When OH on GaAs(100)-(2×2) terminated by As-S dimers (coverage 0.78 × 10¹⁴ cm⁻², molecular state) is calculated with r2SCAN+rVV10 (remark: a self-trapped state could be lower; the gap nearly closes, so it's sensitive to the cell and method; a bond of the surface opens), the adsorbate net charge from Bader analysis is -0.60 e, the vacuum-level change caused by the adsorbate is 0.15 eV and the absolute net spin population of the adsorbate from Hirshfeld analysis is 0.00 μB.
When SiH$_2$Cl$_2$ on α-Al$_2$O$_3$(0001) after chlorination, with terminal Cl at 5.1/nm² and bridging OH at 5.1/nm² (coverage 0.73 × 10¹⁴ cm⁻², molecular state) is calculated with r2SCAN+rVV10, the adsorbate net charge from Bader analysis is 0.00 e and the vacuum-level change caused by the adsorbate is -0.20 eV.
We ran rev-vdW-DF2 on atomic H on Al-terminated RuAl(100) with 14.9 H per nm² preadsorbed (surface cell area 1.07 nm²) and found that its q$_{ads}$ (Bader) is -0.43 e, its work function change upon adsorption, ΔΦ is -0.07 eV and its ω$_{max}$ of the adsorbate (harmonic) is 1688 cm^-1.
When N adatom on a bare IrO$_2$(110) slab (adsorbate surface density 0.83 × 10¹⁸ m⁻²) is calculated with r2SCAN+rVV10 (remark: the thin slab distorts; at best metastable, as a reacted form is lower in r2SCAN+rVV10; a bond of the surface opens), the adsorbate net charge from Bader analysis is 0.03 e, the adsorption-induced work function change is -0.09 eV and the absolute net spin population of the adsorbate from Hirshfeld analysis is 0.00 μB.
We ran r2SCAN+rVV10 on Si(OEt)4 adsorbed on bare monoclinic HfO2(001) (coverage 0.95 × 10¹⁴ cm⁻², molecular state) (remark: partly dissociated, with a bond stretched by over 18%; the surface is metastable, as it has a lower form; at best metastable, as a reacted form is lower in r2SCAN+rVV10) and found that its adsorbate net charge from Bader analysis is 0.11 e and its vacuum-level change caused by the adsorbate is -1.14 eV.
When RuCp2 adsorbed on fluorinated anatase TiO2(001), with 4.7 terminal F per nm² (coverage 0.78 × 10¹⁴ cm⁻², molecular state) is calculated with r2SCAN+rVV10 (remark: the real surface's reconstruction is left out), the adsorbate net charge from Bader analysis is 0.19 e and the vacuum-level change caused by the adsorbate is -1.29 eV.
When H$_2$O on Mo(110) precovered with 1.7 ethylbenzene molecules per nm² (1.75 nm² cell, PhEt: ethylbenzene) is calculated with rev-vdW-DF2 (remark: the search may have missed a lower arrangement of the layer), the q$_{ads}$ (Bader) is -0.08 e, the work function change upon adsorption, ΔΦ is -0.03 eV and the ω$_{max}$ of the adsorbate (harmonic) is 3434 cm^-1.
We ran rev-vdW-DF2 on CO adsorbed on Si-terminated NiSi$_2$(111) precovered with 15.6 Ni per nm² (surface cell area 1.15 nm²) and found that its q$_{ads}$ (Bader) is -0.18 e, its work function change upon adsorption, ΔΦ is 0.11 eV and its ω$_{max}$ of the adsorbate (harmonic) is 2017 cm^-1.
We ran rev-vdW-DF2 on adsorbed cyclo[CCCCHCH] on Al-terminated ZrAl$_3$(110) in the D0₂₃ structure and found that its q$_{ads}$ (Bader) is -2.98 e, its work function shift on adsorption at 1 adsorbate per 1.47 nm² is -0.11 eV and its ω$_{max}$ of the adsorbate (harmonic) is 3102 cm^-1.
We ran rev-vdW-DF2 on atomic H on PtSi(011), Si termination, axis convention b < a < c, precovered by 17.7 Pt per nm² (surface cell area 1.58 nm²) and found that its q$_{ads}$ (Bader) is -0.06 e, its work function change upon adsorption, ΔΦ is 0.00 eV and its ω$_{max}$ of the adsorbate (harmonic) is 1397 cm^-1.
We ran rev-vdW-DF2 on CHCHCHC/Ni$_2$Al$_3$(10$\bar{1}$1) (Al-terminated) and found that its q$_{ads}$ (Bader) is -3.48 e, its work function shift on adsorption at 1 adsorbate per 1.21 nm² is 0.01 eV and its ω$_{max}$ of the adsorbate (harmonic) is 3011 cm^-1.
We ran rev-vdW-DF2 on SiHCl$_2$ adsorbate on the Si-terminated (011) surface of IrSi (axis setting b < a < c) precovered with 8.9 Cl atoms per nm² (surface cell area 1.57 nm²) (remark: the layer rearranges into a higher form than its reference, and a lower one may exist; an adsorbed state may be short-lived) and found that its q$_{ads}$ (Bader) is 0.24 e, its work function change upon adsorption, ΔΦ is -0.23 eV and its ω$_{max}$ of the adsorbate (harmonic) is 1523 cm^-1.
When Ru(cymene)(chd) adsorbed on Ru(0001) precovered with 5.0 O per nm² (1.59 nm² cell, chd: 1,3-cyclohexadiene, cymene: p-cymene) is calculated with rev-vdW-DF2, the q$_{ads}$ (Bader) is 0.28 e, the work function change upon adsorption, ΔΦ is -1.23 eV and the ω$_{max}$ of the adsorbate (harmonic) is 3111 cm^-1.
When Ni(PF$_3$)$_4$* on Ni/Si-terminated NiSi(111) precovered with 3.9 I*/nm² (surface cell area 1.54 nm²) is calculated with rev-vdW-DF2, the q$_{ads}$ (Bader) is -0.10 e, the work function change upon adsorption, ΔΦ is 0.04 eV and the ω$_{max}$ of the adsorbate (harmonic) is 897 cm^-1.
We ran r2SCAN+rVV10 on WF6 adsorbed on GaN(10-10), with one NH2 on each top Ga and one H on each top N (coverage 1.01 per nm², intact) (remark: a bond of the surface opens) and found that its adsorbate net charge from Bader analysis is -0.64 e and its vacuum-level change caused by the adsorbate is 1.82 eV.
When CoCl adsorbed on Si-terminated CoSi$_2$(111) precovered with 10.8 H per nm² (surface cell area 1.12 nm²) is calculated with rev-vdW-DF2, the q$_{ads}$ (Bader) is -0.55 e, the work function change upon adsorption, ΔΦ is 0.17 eV and the ω$_{max}$ of the adsorbate (harmonic) is 303 cm^-1.
When dicobalt hexacarbonyl tert-butylacetylene adsorbed on Si0.5Ge0.5(100)-(2×1), with one Cl on each dimer atom (coverage 0.41 per nm², intact) is calculated with r2SCAN+rVV10 (remark: one random arrangement of the alloy), the adsorbate net charge from Bader analysis is 0.00 e and the vacuum-level change caused by the adsorbate is 0.12 eV.
When atomic H on Ir(100) is calculated with rev-vdW-DF2, the q$_{ads}$ (Bader) is -0.14 e, the work function shift on adsorption at 1 adsorbate per 1.19 nm² is 0.00 eV and the ω$_{max}$ of the adsorbate (harmonic) is 1364 cm^-1.
When acetic acid adsorbed on Ge(100)-(2×1), with one SH and one H on each dimer, and every SH on the same side of the row (coverage 0.78 × 10¹⁴ cm⁻², molecular state) is calculated with r2SCAN+rVV10, the adsorbate net charge from Bader analysis is -0.05 e and the vacuum-level change caused by the adsorbate is -0.34 eV.
When atomic Cl adsorbed on Si-terminated TaSi2(10-12) precovered with 9.2 Cl per nm² (1.53 nm² cell) is calculated with rev-vdW-DF2 (remark: the surface itself rearranges; the layer rearranges into a higher form than its reference, and a lower one may exist; an adsorbed state may be short-lived; the layer has a lower arrangement that the search missed; may include a further rebuilding of the surface; the layer is metastable), the q$_{ads}$ (Bader) is -0.62 e, the work function change upon adsorption, ΔΦ is 0.04 eV and the ω$_{max}$ of the adsorbate (harmonic) is 245 cm^-1.
We ran r2SCAN+rVV10 on BuSH adsorbed on bare monoclinic ZrO2(-111) (coverage 0.75 × 10¹⁴ cm⁻², molecular state) (remark: at best metastable, as a reacted form is lower in r2SCAN+rVV10) and found that its adsorbate net charge from Bader analysis is 0.04 e and its vacuum-level change caused by the adsorbate is -0.30 eV.